Calculated properties

[PBEsol] Si: silicon with 1 C, 1 O and 2 Si added, structure 06d617: ΔE vs. initial structure = -0.20 eV